Task: estimate the PET-OMAD-S (machine-learned potential) result for the (010) surface of In2AlAsSb2 [Imm2] (6.6 Å film).
Answer: surface formation energy 0.47 J/m2